DFT results

Crystal & Case & Theory & Remark & κ$_L$ at 200 K [W/mK] & κ$_L$ at 400 K [W/mK] & κ$_L$ at 600 K [W/mK] \\
\hline
beta-SiC & point defect $\mathrm{Li_{i}}$, 1×10²⁰ cm⁻³ of defects in the +1 charge state, neglecting phonon-carrier scattering & HSE06 (partly with r2SCAN force constants) + T-matrix and Boltzmann transport & the same calculation in r2SCAN missed its lab check on dopants that give free carriers; the defect's scattering is probably a little low; may not be converged in the phonon mesh & 711 & 295 & 190 \\